Simulation summary

compound	space group	case	method	remark	result
Fe2CoPt2Ni3	Pmm2	-	PET-OMat-S (machine-learned potential)	without LO-TO splitting	highest zone-center phonon frequency 255 cm-1
κ-AlCo₃C	-	-	GGA-PBEsol	-	shear modulus (Hill average) 127.2 GPa; Young's modulus (Hill average) 327.4 GPa; elastic constant C11 503.8 GPa; elastic constant C12 133.1 GPa; elastic constant C44 98.44 GPa; Poisson's ratio (Hill average) 0.287
GaAlP2	R3m	+3% biaxial strain in the (0001) plane	GGA-PBEsol	-	lattice constant a 3.973 Å; lattice constant c 18.62 Å; density 3.105 g/cm³; mean distance to the nearest neighbour 2.367 Å; shortest distance from Ga to its first shell of neighbours 2.366 Å; longest distance from Ga to its first shell of neighbours 2.411 Å
WOS	Cmmm, No. 65	-	PW91	doubtful: it includes the strain energy of another functional's geometry	formation energy -1.04 eV/atom
copper cobalt tin sulfide (Cu₂CoSnS₄)	Fmm2, No. 42	under uniaxial strain of +3% in the [001] direction	PBE+U	-	net magnetic moment 0.00 μB/atom
ordered InP₀.₂As₀.₈	R3m, No. 160	-	r2SCAN meta-GGA	-	formation energy -0.38 eV/atom
1T-titanium diselenide	-	-	r2SCAN meta-GGA	-	density of states within about 0.2 eV of the Fermi level 0.240 states/eV per atom; mean Fermi velocity 3.930 10⁵ m/s
Ti₂RuCu	P4/mmm, No. 123	-	MACE-MPA-0 (machine-learned potential)	-	bulk modulus 144 GPa
Ga₂AlP₂As	P3m1, No. 156	under an applied pressure of 2 GPa	AM05	-	volume 20.9 Å³/atom
Zn2SSe	P3m1	P3m1 order with 38% unlike pairs	PET-OMat-S (machine-learned potential)	-	formation energy -0.75 eV/atom
Cd₂AsI	P6̄m2, No. 187	under an applied pressure of 2 GPa	r2SCAN meta-GGA	-	volume 26.3 Å³/atom
Ca₂CdH₆	I4/mmm, No. 139	-	PET-OMAD-S (machine-learned potential)	without LO-TO splitting	highest zone-center phonon frequency 1351 cm-1
calcium carbonate (CaCO₃)	Ama2, No. 40	-	MACE-MPA-0 (machine-learned potential)	-	energy relative to the Pnma structure 32.36 meV/atom
Nb2Si3C5	R3m	-	GGA-PBEsol	-	volume 11.8 Å³/atom
FeCrAsO₅	C2/c, No. 15	-	PBE+U	-	volume 12.3 Å³/atom
Rb₄MnNi₃F₁₂	R3̄m, No. 166	-	r2SCAN meta-GGA	-	net magnetic moment 0.05 μB/atom